Simulation summary

Calculations on rhombohedral Ni2Cu5 in No. 166 (-2.4% biaxial strain in the (0001) plane) with DFT (LDA) yield a strain normal to the (0001) plane of 1.712 %.